[r²SCAN+rVV10] bare m-HfO2(001) surface, Cl atom (bonded to 2 Hf of the surface) of reacted BCl3 (split into BCl2 (on Hf and O) and Cl (on Hf)), surface concentration Γ = 0.95 nm⁻² (remark: the surface is metastable, as it has a lower form; other products may be lower): shortest Cl–Hf_surf bond distance = 2.57 angstrom, longest adsorbate–surface Cl–Hf bond = 2.59 angstrom, height z (z = 0 at the top heavy atom of the adsorbate-free surface) = 0.9 angstrom